1. fluorinated ZnO(10-10) surface of wurtzite, 11.9 F per nm², surface Zn atom (bonded to 2 F and 3 O; 1.3 Å below the adsorbate-free surface's top heavy atom) beside reacted XeF2 (split into FXe (on O) and F (on Zn)), adsorbate coverage of 0.75 per nm²: r²SCAN ΔSCF on r²SCAN+rVV10 geometries (remark: its lab check passed, but had no case like this; the surface is metastable, as it has a lower form; other products may be lower) Zn 2p3/2 chemical shift referenced to the substrate's own Zn 2p3/2 line 0.53 eV, initial-state contribution to the substrate-referenced zinc 2p3/2 binding-energy shift -0.17 eV, Zn 2p3/2 core-level shift from the substrate line (final-state part only) 0.70 eV